According to DFT (PBEsol), CaFe7O12 (space group Im-3) (remark: not the ground state) has a refractive index at 589 nm of 2.391 and a refractive index at 193 nm of 1.531.
According to DFT (PBEsol), Ag5AlPd3 (space group Imm2, No. 44) has a volume of 15.6 Å³ per atom.